DFT results

Compound & Space group & Case & Functional & Result \\
\hline
Bi₂Si₂O₇ & C2/m, #12 & interstitial F atom (Fᵢ) & the study of a defect (r2SCAN, against HSE06's band edges, with one trapped carrier's self-interaction removed) & defect formation energy at mid-gap under the most favorable growth conditions 0.09 eV; energy to form the interstitial from its elemental reservoir at a mid-gap Fermi level -2.80 eV \\
diamond-cubic Ge & Fd-3m & Rh on Ge's site & the study of a defect (r2SCAN, against HSE06's band edges) & defect formation energy at mid-gap under the most favorable growth conditions 1.58 eV \\
zinc-blende GeSi & F-43m & Mn on Si's site & the study of a defect (r2SCAN, against HSE06's band edges) & defect formation energy at mid-gap under the most favorable growth conditions 1.97 eV \\
MgZnSn2As4 & I-4 & Cu on Zn's site & the study of a defect (r2SCAN+rVV10, against HSE06's band edges) & defect formation energy at mid-gap under the most favorable growth conditions 0.38 eV \\
ordered Sc₀.₁₂₅Ga₀.₈₇₅N & Cm, #8 & interstitial Fe atom (Feᵢ) & the study of a defect (r2SCAN, against HSE06's band edges) & defect formation energy at mid-gap under the most favorable growth conditions 3.78 eV; energy to form the interstitial from its elemental reservoir at a mid-gap Fermi level 3.71 eV \\
Ba₄In₂Te₂Se₅ & P4/mbm, #127 & Na-on-In substitution (Na_In) & the study of a defect (r2SCAN+rVV10, against HSE06's band edges, with one trapped carrier's self-interaction removed) & defect formation energy at mid-gap under the most favorable growth conditions 0.43 eV \\
brookite TiO₂ & Pbca, #61 & Co-on-Ti substitution (Co_Ti) & the study of a defect (r2SCAN, against HSE06's band edges) & defect formation energy at mid-gap under the most favorable growth conditions 1.16 eV; E_form (lowest-energy defect site, midgap E_F, growth conditions favouring the defect) 1.16 eV \\
post-perovskite MgGeO₃ & - & Ga-on-Ge substitution (Ga_Ge) & the study of a defect (r2SCAN, against HSE06's band edges, with one trapped carrier's self-interaction removed) & defect formation energy at mid-gap under the most favorable growth conditions 0.42 eV; E_form (lowest-energy defect site, midgap E_F, growth conditions favouring the defect) 0.42 eV \\
Be₂SnSiAs₄ & I-4, #82 & Tl-on-Be substitution (Tl_Be) & the study of a defect (r2SCAN, against HSE06's band edges) & defect formation energy at mid-gap under the most favorable growth conditions 0.90 eV; E_form (lowest-energy defect site, midgap E_F, growth conditions favouring the defect) 0.90 eV \\
AgCuCdSiTe4 & I-4 & B on Si's site & the study of a defect (r2SCAN+rVV10, against HSE06's band edges) & defect formation energy at mid-gap under the most favorable growth conditions 0.86 eV \\
ferroelectric SrBi₂Ta₂O₉ & - & Co-on-Bi substitution (Co_Bi) & the study of a defect (r2SCAN, against HSE06's band edges) & defect formation energy at mid-gap under the most favorable growth conditions 2.09 eV \\
BaSiO3 & R-3m & interstitial Ag & the study of a defect (r2SCAN, against HSE06's band edges) & defect formation energy at mid-gap under the most favorable growth conditions 6.33 eV \\